DFT results

When hexagonal MgZnNF in P6̄m2 is calculated with PBEsol, the heat of formation is -1.3 eV/atom.